Simulation summary

compound & space group & case & theory & result \\
\hline
Rh$_{2}$Al$_{5}$ & P6$_{3}$/mmc & point defect Ga$_{\mathrm{Al}}$ (next to 6 Al and 6 Rh), 1 in 20 & DFT (PBEsol) & substitution energy 0.53 eV \\
IrRh$_{7}$ & Fm$\bar{3}$m & point defect Co$_{\mathrm{Ir}}$, 1 in 4 & r2SCAN meta-GGA & density of states within about 0.4 eV of the Fermi level 1.255 states/eV per atom; spin polarisation near the Fermi level -2.04 %; largest spin moment on one atom 2.137 μB \\
Ni3Fe3Cu2 & Cmmm & - & HSE06 hybrid DFT & density of states within about 0.4 eV of the Fermi level 0.329 states/eV per atom; spin polarisation near the Fermi level -35.91 %; shear modulus (Hill average) 56.84 GPa; Young's modulus (Hill average) 142.7 GPa; largest spin moment on one atom 3.322 μB; Poisson's ratio (Hill average) 0.255 \\
TeAsCl & P3m1 & - & PET-MAD-S 1.6+D3(BJ) (machine-learned potential) & volume 26.7 Å³ per atom \\
Mg$_{3}$AuZn$_{2}$ & P4/mmm & (110) face, 7.0 Å film & BEEF-vdW & surface energy 0.75 J/m² \\
Ag2ZrCl6 & R-3 & (11-20) surface, 9.9 Å film & HSE06 hybrid DFT & ionization potential 7.88 eV \\
A15 Nb3Al & Pm-3n & Lu substituting for Nb, 4.17% Lu & r2SCAN meta-GGA & lattice constant a 5.211 Å; mean distance from the doped site to its 14 nearest neighbours 3.100 Å; change in volume per atom 1.537 % \\
Sc$_{3}$PdCu$_{8}$ & P3m1 & point defect V$_{\mathrm{Sc}}$[0] (next to 12 Cu, 3 Pd and 1 Sc), 36-atom cell, from the pure elements & PET-MAD-S 1.6 (machine-learned potential) & defect formation energy 3.24 eV \\
ordered In$_{0.4}$Ga$_{0.4}$Al$_{0.2}$Sb & I$\bar{4}$m2 & - & r2SCAN meta-GGA & energy of formation -0.22 eV per atom \\
Ba3CaNi & R-3m & Co substituting for Ni, 1 in 7 & TM & density of states within about 0.4 eV of the Fermi level 0.921 states/eV per atom \\
Y$_{3}$CoTe & P2$_{1}$/m & (110) face, 10.4 Å film & r2SCAN meta-GGA & work function 3.18 eV \\
ordered Mg$_{0.2}$Cd$_{0.2}$Zn$_{0.6}$Te & Cm & - & PET-OMAD-S (machine-learned potential) & volume 30.2 Å³ per atom \\